[r2SCAN+U+rVV10] CaMnCl4 (space group I41/a, tetragonal): G-modulus = 8 GPa, Young's modulus = 23 GPa
[r²SCAN] SrCu4Ga2 (space group I4/mcm): G-modulus = 34 GPa, Young's modulus = 92 GPa
[r²SCAN] Zr4CuO2 (space group Cmcm, orthorhombic): G-modulus = 82 GPa, Young's modulus = 211 GPa
[r2SCAN+rVV10] ordered Mg0.5Cd0.5Se (space group Pmn21, orthorhombic): G-modulus = 16 GPa, Young's modulus = 43 GPa
[r²SCAN] BaAg2Au3 (space group Cmcm, orthorhombic): G-modulus = 21 GPa, Young's modulus = 56 GPa
[r2SCAN+rVV10] CsYS4 (space group P4/nbm, tetragonal): G-modulus = 26 GPa, Young's modulus = 66 GPa
[GGA-PBEsol] V5Si4 (space group P41212): G-modulus = 91 GPa, Young's modulus = 236 GPa
[r2SCAN+rVV10] Tl16Hg7PtTe16 (space group P1, triclinic): G-modulus = 8 GPa, Young's modulus = 22 GPa
[r²SCAN] Cd3O2S (space group Cc, monoclinic): G-modulus = 16 GPa, Young's modulus = 45 GPa
[r²SCAN] AlSiSe3 (space group P-31m, trigonal): G-modulus = 16 GPa, Young's modulus = 41 GPa
[r2SCAN+rVV10] chalcopyrite CdGeAs2: G-modulus = 31 GPa, Young's modulus = 80 GPa; vs lab value: shear modulus 28 GPa, Young's modulus 76 GPa
[r2SCAN+U] KTP-type KCr(PO4)F: G-modulus = 57 GPa, Young's modulus = 141 GPa